## Cs6Cu2Si2Te7Se [Pm]
r²SCAN results
electronic part of the relative permittivity at the r²SCAN level: 4.52

## NaC6 (sodium carbide) [R-3m]
r²SCAN results
atomic volume: 10.4 A^3/atom